DFT results

The (10-11) surface plane of CaBe2P2 (calcium beryllium phosphide) (P-3m1) (8.7 Å slab) was studied in mTASK, where its CBM depth below vacuum equals 1.62 eV.
Within DFT-r2SCAN, Mn substituting for Al in alpha-Al2O3 (R-3c) (1 in 16) is found to have a substitutional energy of 3.83 eV.
The (11-20) surface plane of KLi2LuSb2 (potassium lithium lutetium antimonide) (P-3m1) (6.9 Å slab) was studied in HSEsol (remark: doubtful: it includes the strain energy of another functional's geometry), where its surface energy per unit area equals 0.56 J/m2.
Within DFT (LDA), substitutional carbon on the selenium site (C_Se) in 2H-TaSe2 (P63/mmc) (1 of 16 replaced) (remark: doubtful: it includes the strain energy of another functional's geometry) is found to have a substitutional energy of 2.55 eV.
Ge substituting for In (site 1 of 5) in In5AlP4Sb2 (P1) (1 in 20) was studied in DFT-HSE06, where its calculated maximum gap around the Fermi energy equals 0.639 eV and its calculated highest occupied to lowest unoccupied eigenvalue gap equals 0.000 eV.
A neutral gallium self-interstitial (Ga_i) in AuGa2Se4 (gold gallium selenide) (P-42m) (28-atom supercell) was studied in DFT-PBEsol, where its density of states within about 0.4 eV of the Fermi energy equals 0.227 states/eV per atom.
the (110) Ge3Se4 surface (C2/m) (14.3 Å slab) was studied in PET-OMAD-S (machine-learned potential), where its surface energy per unit area equals 0.23 J/m2.
Substitutional zirconium on the vanadium site (Zr_V) in Ta2VMoC2 (tantalum vanadium molybdenum carbide) (P3m1) (1 of 4 replaced) was studied in r2SCAN+rVV10 (remark: doubtful: it includes the strain energy of another functional's geometry), where its substitutional energy equals 0.03 eV.